First-principles data

| crystal | case | method | calculated widest gap near the Fermi level [eV] | calculated gap between filled and empty levels [eV] |
|---|---|---|---|---|
| double perovskite strontium aluminum tantalate | point defect S(O), 8.33% S-doped | DFT (r2SCAN) | 3.154 | 3.154 |